Calculations on YGaCO (space group R$\bar{3}$m, rhombohedral) with SevenNet-l3i5+D3(BJ) (machine-learned potential) yield a shear modulus (Hill average) of 78.53 GPa, a Young's modulus (Hill average) of 200.5 GPa, an elastic constant C11 of 262.5 GPa, an elastic constant C12 of 90.92 GPa, an elastic constant C13 of 101.2 GPa and an elastic constant C33 of 234.5 GPa.
Calculations on LaLu$_{2}$Y$_{3}$Bi$_{6}$ (space group C2/m, monoclinic) with MACE-MPA-0 (machine-learned potential) yield a shear modulus (Hill average) of 29.29 GPa, a Young's modulus (Hill average) of 73.90 GPa, a highest zone-centre vibration of the computed cell of 147.7 cm⁻¹, an energy of mixing from LaYBi2 and LuYBi2 in the R-3m structure of 7.488 meV/atom, a Poisson's ratio (Hill average) of 0.261 and a longitudinal speed of sound in a polycrystal of 3.234 km/s.
With PBEsol, we obtain for MnZn$_{3}$Se$_{4}$ (space group P$\bar{4}$2m, tetragonal) a shear modulus (Hill average) of 23.45 GPa, a Young's modulus (Hill average) of 62.50 GPa, an elastic constant C11 of 82.35 GPa, an elastic constant C12 of 52.52 GPa, an elastic constant C13 of 52.27 GPa and an elastic constant C33 of 81.49 GPa.
With PET-OMAD-S (machine-learned potential), we obtain for ordered Mg$_{0.5}$Cd$_{0.5}$Cu (space group Fm$\bar{3}$m, cubic) a shear modulus (Hill average) of 29.13 GPa, a Young's modulus (Hill average) of 78.63 GPa, an elastic constant C11 of 95.79 GPa, an elastic constant C12 of 82.78 GPa, an elastic constant C44 of 69.02 GPa and a Poisson's ratio (Hill average) of 0.350.
Calculations on IrRu (space group Pmma, orthorhombic) with PET-OMAD-S (machine-learned potential) yield a shear modulus (Hill average) of 194.4 GPa, a Young's modulus (Hill average) of 491.6 GPa, a highest zone-centre vibration of the computed cell of 238.6 cm⁻¹, an energy of mixing from Ru and Ir in the P63/mmc structure of -69.15 meV/atom, a Poisson's ratio (Hill average) of 0.264 and a longitudinal speed of sound in a polycrystal of 5.833 km/s.
Calculations on AuAlSeS (space group Pma2) with PET-OMat-S+D3(BJ) (machine-learned potential) yield a shear modulus (Hill average) of 15.24 GPa, a Young's modulus (Hill average) of 38.39 GPa, a highest zone-centre vibration of the computed cell of 476.9 cm⁻¹, an energy of mixing from AuAlS2 and AuAlSe2 in the Pccm structure of 1.020 meV/atom and a Poisson's ratio (Hill average) of 0.260.
With PET-OMAD-S+D3(BJ) (machine-learned potential), we obtain for Hf3S4Se2 (space group Cm) a shear modulus (Hill average) of 32.52 GPa, a Young's modulus (Hill average) of 78.73 GPa, a highest zone-centre vibration of the computed cell of 320.4 cm⁻¹ and a Poisson's ratio (Hill average) of 0.210.
Calculations on ZrRu$_{2}$Ge (space group Fm$\bar{3}$m, cubic) with r2SCAN yield a shear modulus (Hill average) of 106.1 GPa, a Young's modulus (Hill average) of 275.0 GPa, an elastic constant C11 of 387.6 GPa, an elastic constant C12 of 143.2 GPa, an elastic constant C44 of 96.53 GPa and a Poisson's ratio (Hill average) of 0.296.
With PBEsol, we obtain for AlIn$_{3}$SbAs$_{3}$ (space group Pm, monoclinic) a shear modulus (Hill average) of 25.46 GPa, a Young's modulus (Hill average) of 66.03 GPa, a Poisson's ratio (Hill average) of 0.297, a Vickers hardness (empirical estimate) of 3.844 GPa, a longitudinal speed of sound in a polycrystal of 4.084 km/s and a transverse speed of sound in a polycrystal of 2.195 km/s.
With PBEsol, we obtain for Rb$_{2}$PdF$_{2}$Br$_{2}$ (space group Pmm2, orthorhombic) a shear modulus (Hill average) of 7.79 GPa, a Young's modulus (Hill average) of 19.93 GPa, a Poisson's ratio (Hill average) of 0.278, a longitudinal speed of sound in a polycrystal of 2.469 km/s and a transverse speed of sound in a polycrystal of 1.368 km/s.
With MACE-MPA-0 (machine-learned potential), we obtain for BaIrNiGa (space group R3m, rhombohedral) a shear modulus (Hill average) of 17.14 GPa, a Young's modulus (Hill average) of 47.70 GPa, an elastic constant C11 of 154.6 GPa, an elastic constant C12 of 92.04 GPa, an elastic constant C13 of 23.01 GPa and an elastic constant C33 of 108.8 GPa.
Calculations on In$_{2}$Al$_{2}$PBi$_{3}$ (space group P$\bar{4}$m2, tetragonal) with PET-OMAD-S (machine-learned potential) yield a shear modulus (Hill average) of 20.54 GPa, a Young's modulus (Hill average) of 53.19 GPa, an elastic constant C11 of 73.85 GPa, an elastic constant C12 of 21.89 GPa, an elastic constant C13 of 33.96 GPa and an elastic constant C33 of 61.77 GPa.
Calculations on ordered Nb$_{0.5}$Ta$_{0.5}$W$_{2}$ (space group Cmmm, orthorhombic) with PET-OMAD-S (machine-learned potential) yield a shear modulus (Hill average) of 91.93 GPa, a Young's modulus (Hill average) of 245.2 GPa, a Poisson's ratio (Hill average) of 0.334, a longitudinal speed of sound in a polycrystal of 4.635 km/s, a transverse speed of sound in a polycrystal of 2.316 km/s and an elastic Debye temperature of 305.1 K.
Calculations on BaCoF$_{6}$ (space group R$\bar{3}$m, rhombohedral) with PBEsol (remark: doubtful) yield a shear modulus (Hill average) of 23.38 GPa, a Young's modulus (Hill average) of 61.69 GPa, an elastic constant C11 of 87.20 GPa, an elastic constant C12 of 41.52 GPa, an elastic constant C13 of 33.09 GPa and an elastic constant C33 of 126.3 GPa.
With PET-MAD-S 1.6 (machine-learned potential), we obtain for MgGa$_{2}$GeN$_{4}$ (space group Pmm2, orthorhombic) a shear modulus (Hill average) of 98.19 GPa, a Young's modulus (Hill average) of 245.2 GPa, a Poisson's ratio (Hill average) of 0.249, a longitudinal speed of sound in a polycrystal of 7.504 km/s, a transverse speed of sound in a polycrystal of 4.340 km/s and an elastic Debye temperature of 632.8 K.
Calculations on CsZnCdBO$_{3}$Cl$_{2}$ (space group R3, rhombohedral) with MACE-MPA-0+D3(BJ) (machine-learned potential) yield a shear modulus (Hill average) of 11.55 GPa, a Young's modulus (Hill average) of 30.96 GPa, a highest zone-centre vibration of the computed cell of 1199 cm⁻¹, a Poisson's ratio (Hill average) of 0.340, a longitudinal speed of sound in a polycrystal of 3.797 km/s and a transverse speed of sound in a polycrystal of 1.869 km/s.
Calculations on Ta3Au2 (space group I4/mmm) with SevenNet-l3i5 (machine-learned potential) yield a shear modulus (Hill average) of 37.59 GPa, a Young's modulus (Hill average) of 105.5 GPa, an elastic constant C11 of 222.4 GPa, an elastic constant C12 of 178.5 GPa, an elastic constant C13 of 160.0 GPa and an elastic constant C33 of 207.5 GPa.
With PBEsol, we obtain for AgAlSe$_{2}$O$_{8}$ (space group C2/m, monoclinic) a shear modulus (Hill average) of 23.52 GPa, a Young's modulus (Hill average) of 59.61 GPa, a Poisson's ratio (Hill average) of 0.267, a longitudinal speed of sound in a polycrystal of 4.099 km/s, a transverse speed of sound in a polycrystal of 2.310 km/s and an elastic Debye temperature of 323.6 K.
With MACE-MPA-0 (machine-learned potential), we obtain for YAgOSe (space group P4/nmm) a shear modulus (Hill average) of 23.69 GPa, a Young's modulus (Hill average) of 63.11 GPa, an elastic constant C11 of 123.7 GPa, an elastic constant C12 of 48.65 GPa, an elastic constant C13 of 38.78 GPa and an elastic constant C33 of 80.30 GPa.
Calculations on NiCuZnAl (space group P4mm, tetragonal) with PET-OMat-S (machine-learned potential) yield a shear modulus (Hill average) of 48.15 GPa, a Young's modulus (Hill average) of 128.7 GPa, an elastic constant C11 of 155.4 GPa, an elastic constant C12 of 122.8 GPa, an elastic constant C13 of 119.8 GPa and an elastic constant C33 of 146.4 GPa.
With PET-OMAD-S (machine-learned potential), we obtain for Al3As2Sb (space group I-4m2) a shear modulus (Hill average) of 32.38 GPa, a Young's modulus (Hill average) of 82.43 GPa, an elastic constant C11 of 109.1 GPa, an elastic constant C12 of 26.32 GPa, an elastic constant C13 of 46.33 GPa and an elastic constant C33 of 87.72 GPa.
Calculations on ordered Rb$_{2}$Se$_{0.5}$Te$_{0.5}$ (space group R$\bar{3}$m, rhombohedral) with PBEsol yield a shear modulus (Hill average) of 6.13 GPa, a Young's modulus (Hill average) of 16.04 GPa, an elastic constant C11 of 21.54 GPa, an elastic constant C12 of 9.94 GPa and an elastic constant C13 of 10.27 GPa.
Calculations on Mg4SnSiO8 (space group F-43m) with PBEsol yield a shear modulus (Hill average) of 81.33 GPa, a Young's modulus (Hill average) of 208.7 GPa, a highest zone-centre vibration of the computed cell of 777.9 cm⁻¹, an energy of mixing from Mg2SiO4 and Mg2SnO4 in the Fd-3m structure of 30.84 meV/atom, a Poisson's ratio (Hill average) of 0.283 and a longitudinal speed of sound in a polycrystal of 7.963 km/s.
With PBEsol, we obtain for Cu$_{2}$Hg$_{2}$Ga$_{2}$TeS$_{5}$ (space group P1, triclinic) a shear modulus (Hill average) of 25.37 GPa, a Young's modulus (Hill average) of 67.81 GPa, a Poisson's ratio (Hill average) of 0.336, a longitudinal speed of sound in a polycrystal of 4.115 km/s, a transverse speed of sound in a polycrystal of 2.043 km/s and an elastic Debye temperature of 244.5 K.